Computed values

NiV3Zr2 [No. 166] | r2SCAN meta-GGA | V_zz(Zr) -6.12 ×10²¹ V/m² | EFG asymmetry (Zr) 0.06 | magnitude of the Zr quadrupole coupling constant 26.0 MHz | highest Zr NQR frequency 7.81 MHz | V_zz(V) -2.46 ×10²¹ V/m² | EFG asymmetry (V) 0.15
Cs2RbBi [P63/mmc] | r2SCAN+rVV10 | V_zz(Cs) -4.08 ×10²¹ V/m² | EFG asymmetry (Cs) 0.00 | magnitude of the Cs quadrupole coupling constant 0.338 MHz | highest Cs NQR frequency 0.072 MHz | V_zz(Rb) 8.06 ×10²¹ V/m² | EFG asymmetry (Rb) 0.00
Bi5Se5S2 [No. 12] | r2SCAN+rVV10 | V_zz(S) 4.24 ×10²¹ V/m² | EFG asymmetry (S) 0.89 | magnitude of the S quadrupole coupling constant 7.12 MHz | highest S NQR frequency 4.01 MHz
Ir2RhTi3 [No. 123] | r2SCAN meta-GGA | V_zz(Rh) 5.98 ×10²¹ V/m² | EFG asymmetry (Rh) 0.00
Ni5MgB2 [No. 71] | r2SCAN meta-GGA | V_zz(Mg) 1.44 ×10²¹ V/m² | EFG asymmetry (Mg) 0.38 | magnitude of the Mg quadrupole coupling constant 6.94 MHz | highest Mg NQR frequency 2.03 MHz | V_zz(B) 0.50 ×10²¹ V/m² | EFG asymmetry (B) 0.77
Pd2RhV [No. 59] | r2SCAN meta-GGA | V_zz(Pd) -1.16 ×10²¹ V/m² | EFG asymmetry (Pd) 0.50 | magnitude of the Pd quadrupole coupling constant 18.5 MHz | highest Pd NQR frequency 5.32 MHz
AuCuCaP [No. 129] | r2SCAN meta-GGA | V_zz(Ca) 0.10 ×10²¹ V/m² | EFG asymmetry (Ca) 0.00 | magnitude of the Ca quadrupole coupling constant 0.094 MHz | highest Ca NQR frequency 0.020 MHz | V_zz(Cu) 1.46 ×10²¹ V/m² | EFG asymmetry (Cu) 0.00
In4Ag2La3 [No. 12] | r2SCAN meta-GGA | V_zz(Ag) 14.9 ×10²¹ V/m² | EFG asymmetry (Ag) 0.09